crystal; symmetry; case; theory; remark; result
amorphous Ga-Zn oxide (Ga:Zn = 1:5); -; "O atom (bonded to 1 Ga and 2 Zn; 3.04 Å from the defect) at interstitial H (charge -1; as H on metal; nearest metals Zn at 1.6 Å, Zn at 1.7 Å, Zn at 2.5 Å, Zn at 3.0 Å and Ga at 3.0 Å)"; LAK on r2SCAN geometries; "such values missed their lab check; a learned potential made the glass; usually not the lowest form at this charge; includes a lasting rearrangement of the glass"; C_Q (e²qQ/h) of ¹⁷O 4.20 MHz
beta-trisilicon tetranitride; P63/m; vacancy-Hf pair (VN–HfSi), charge -2, spin 1/2, on the N site with 3 Si at a mean 1.74 Å, about Cs symmetry, nucleus: Si with 4 N at 1.71 to 1.75 Å, 5.2 Å from the atom with the most spin, mean of 2 alike; DD-PBE0 on HSE06 geometries; -; Voronoi spin population of the atom 0.002 electrons
SiH(CH3)3* on Cl-precovered Ir(111), 7.8 Cl nm⁻²; -; surface cell area 1.03 nm²; rev-vdW-DF2; the search may have missed a lower arrangement of the layer; "length of the C–Si bond in the adsorbed state 1.88 Å; length of the Si–H bond in the adsorbed state 1.50 Å"
Si(110) whose top-layer Si atoms each carry one H; -; etch step (*Si)(*SiH)2SiI + I(g) → (*SiH)2SiI2 + *Si• (I• breaking the Si-Si back bond), 1.25 nm² surface cell; HSE06-D3(BJ)//r2SCAN+rVV10 with a ωB97M-V cluster correction; "r2SCAN+rVV10 missed its lab check on barriers; semilocal DFT tends to lower or remove radicals' barriers"; "barrier height measured from the adsorbed state 0.91 eV; backward reaction barrier 0.78 eV"
In-Ga-O in the amorphous phase (In:Ga at. ratio 1:5); -; "O atom (bonded to 3 Ga; 3.93 Å from the defect) at interstitial H (charge -1; as H on metal; nearest metals Ga at 1.6 Å, Ga at 1.9 Å, Ga at 2.6 Å, Ga at 2.9 Å and Ga at 3.0 Å)"; LAK on r2SCAN geometries; "such values missed their lab check; a learned potential made the glass; usually not the lowest form at this charge"; C_Q (e²qQ/h) of ¹⁷O 5.31 MHz
GaN(0001) with every outermost Ga singly capped (NH2:NH3 = 3:1), following NH2 → Br ligand exchange at 8.6 nm⁻²; -; removal of one surface atom as GaBr3(g), 1.05 nm² surface cell; RPBE//r2SCAN+rVV10; "not checked against measurements; a rebuilt layer, which a real surface needn't reach; an upper bound; the polar slab has an unscreened field"; removal energy at the easiest site found, with any ligands taken from the surface 0.00 eV
single Pt adatom on 3%-biaxially-tensile-strained graphene; -; -; rev-vdW-DF2; the same calculation in r2SCAN+rVV10 missed its lab check on barriers; Ed (hopping, easiest direction) 0.160 eV
O vacancy with 2 La in place of 2 Hf beside it near the interface of amorphous HfO2 on monolayer WS2; -; 1.1 angstroms inside the HfO2 (amorphous) from interface 1; HSE06+D3(BJ); "one site in one model; a metastable level; a nearby site is lower; a lower state of another sort isn't counted; involves a charge at which the stack's own anions bond to each other; this method missed its lab check"; (+2/+1) charge transition level above the VBM of monolayer WS2 0.69 eV
InGaZnO4 (amorphous, surface OH: 6.9 nm⁻²); -; gain peak (mostly the O-H stretch of OH bonded to Ga and Ti) in the infrared difference spectrum (after less before, reacting groups only, field normal to the surface, 20 cm-1 line width) of the step O-H* + TiCl4 → O-TiCl3* + HCl, cell area 1.2 nm²; r2SCAN+rVV10; "not checked against measurements; one small patch, and a learned potential made the glass; the product may have lower forms"; IR intensity gain per cell, expressed as a single line of equal peak height 27 km/mol
lattice diffusion of Hf in fcc Cu; -; -; DFT-PBEsol; the same calculation in r2SCAN missed its lab check; vacancy-mediated migration barrier of substitutional Hf on Cu sites, as an Hf–vacancy pair 0.70 eV
vapor-phase oxidative addition reaction between Ir(acac)(CO) and PH3 yielding IrH(acac)(PH2)(CO); -; acac: acetylacetonate; ωB97X-D3(BJ); -; "Hirshfeld atomic charge on iridium in reactant 1 0.11 e; length of the phosphorus–hydrogen bond that reacts in the second reactant 1.42 Å; MBO of the reacting P–H bond in reactant 2 0.98; q_Hirshfeld(P) in reactant 2 0.02 e"
3C-SiC; F-43m; P on Si's site next to interstitial H, 3C polytype, charge +1, spin 1/2, about C3v symmetry, nucleus: H with 1 C at 1.09 Å and 1 P at 1.72 Å, part of the defect, 1.72 Å from the atom with the most spin; DD-PBE0 on HSE06 geometries; this charge is never the stable one; "isotropic ¹H HFCC a_iso -13.2 MHz; axial component b of the ¹H hyperfine tensor (with A∥ = a + 2b) 13.6 MHz; Voronoi spin population of the atom 0.042 electrons"
alpha-quartz GeO2; P3121; Al on Ge's site next to F on O's site, charge -1, spin 1/2, about C1 symmetry, nucleus: O with 2 Ge at 1.72 to 1.79 Å, 1.79 Å from the atom with the most spin; DFT-HSE06; this charge is never the stable one; PAW-sphere p spin population of the atom 0.046 electrons
amorphous GeS2; -; reaction Ge-S + H2 → Ge-H + H-S of one molecule with one Ge-S bond, at one 2.14 Å bond picked for a low product, with the attacked Ge bonded to 3 S, and the leaving S to 2 Ge at an angle of 104° to the bond; r2SCAN+rVV10; "a learned potential made the glass; the attacked bond doesn't fully break"; "ZPE correction to the TS energy (relative to the gas-phase molecule and the empty glass) 0.05 eV; change in zero-point energy on reaction (from the free molecule and the empty glass) 0.16 eV"
elemental rhodium (Rh); Fm-3m; solute Ag on the (111) surface, silver coverage of one atom per 8.0 Å of step, on unreconstructed vicinal (332) with terraces of width 12.3 Å and close-packed B steps exposing triangular microfacets; RPBE on rescaled PBEsol geometries; the same calculation in r2SCAN+rVV10 missed its lab check; "step binding energy (most stable step site vs. most stable terrace site, positive if the step is favored) 0.37 eV; change in step energy per unit length on moving Ag from the terrace to the step -45 meV/Å; log₁₀(θ_step/θ_terrace) for the most favorable step and terrace sites in the dilute Boltzmann limit at 25 °C 6.3; log₁₀(θ_step/θ_terrace) for the most favorable step and terrace sites in the dilute Boltzmann limit at 200 °C 3.9; log₁₀(θ_step/θ_terrace) for the most favorable step and terrace sites in the dilute Boltzmann limit at 400 °C 2.8"
silicon(IV) oxide (SiO2); P3121; cleavage on the (10-10) plane, α-quartz polymorph, O/O terminations, corrugated fracture surfaces overlapping by 1.15 Å along the plane normal; PBEsol on rescaled r2SCAN geometries; "not checked against measurements; the slab may have begun to change phase, so it may depend on the thickness; may depend on the slab's thickness"; work of cleavage into two relaxed (1×1) surfaces 2.90 J m⁻²
NiF2(s); P42/mnm; etch reaction NiF2(s) + 2 H(Me2amd)(g) → Ni(Me2amd)2(g) + 2 HF(g) (Me2amd = N,N'-dimethylacetamidinate); rev-vdW-DF2//r2SCAN+rVV10; only r2SCAN+rVV10 has a lab check's verdict; overall reaction energy per atom removed 1.25 eV
F-decorated O vacancy near the SiO2/Si(001) interface in model 3; -; 1.8 angstroms inside the SiO2 (amorphous) from interface 1; HISS; "one site in one model; not checked against measurements"; "ΔE_pass (molecular F2 reference, EF at Si midgap, negative if exothermic) -4.03 eV; passivation reaction energy ΔEr (products minus reactants, HF source, 1/2 H2 by-product, EF at mid-gap of Si) -0.99 eV"
hydroxylated monoclinic ZrO2(001) with a bridging OH coverage of 7.5 per nm²; -; 1.07 nm² surface cell; r2SCAN+rVV10; -; "valence band maximum of the slab's upper half relative to vacuum -7.09 eV; lowest unoccupied eigenvalue of the upper half of the slab, aligned to the vacuum level -2.69 eV"
amorphous Ta2O5 with 4.7×10¹⁴ OH/cm²; -; "reaction O-H* + O-AlEt2* → (O)2AlEt* + C2H6 (later ligand exchange; following O-H* + AlEt3 → O-AlEt2* + C2H6; the grafted Al is bonded to one O and one OH of the surface), 1.27 nm² surface cell"; HSE06-D3(BJ)//r2SCAN+rVV10; "r2SCAN+rVV10 missed its lab check on barriers; one patch of a glass that a learned potential made"; "forward reaction barrier, Ea,fwd 1.08 eV; reverse barrier from the adsorbed products 1.66 eV"
CO on the fully Ge–H terminated Ge(110) surface; -; molecular adsorbate, areal density 0.74 nm⁻²; rev-vdW-DF2//r2SCAN+rVV10; not checked against measurements; E_ads (negative for stable adsorption) -0.09 eV
ZrSSe on SnSe2 with the S plane at the interface (S-Zr-Se upward), AbC BcA stacking; -; stacking written from the bottom layer up, anion sites capitalized, lattice mismatch fully accommodated by strain; optB86b-vdW; not checked against measurements; "electrostatic potential step Δφ across the slab (vacuum above minus below) -8.9 mV; interlayer shear mode frequency in the rigid-layer approximation 11.1 cm⁻¹; rigid-layer LBM frequency 29.4 cm⁻¹"
monoclinic HfO2; P21/c; Nb on Hf's site next to Sn on Hf's site, charge 0, spin 1/2, about C1 symmetry, nucleus: Hf with 7 O at 2.05 to 2.26 Å, 4.04 Å from the atom with the most spin; DFT-HSE06; "hardly checked against measurements for such a metal; the isotropic part lacks core polarization"; "¹⁷⁷Hf principal hyperfine coupling constant (smallest in magnitude) 4.62 MHz; principal component of A(¹⁷⁷Hf) with the second-largest magnitude 4.77 MHz; largest-magnitude principal value of the ¹⁷⁷Hf hyperfine tensor 6.28 MHz"
tetragonal (P42/nmc) ZrO2 with Mg on 6.25% of the cation sites and Nb on 12.5% of the cation sites; -; stress-free, one quasi-random Zr26Nb4Mg2O64 cell; DFT-PBEsol; the same calculation in r2SCAN+rVV10 missed its lab check; energy referenced to the polar Pca21 structure 22.1 meV per formula unit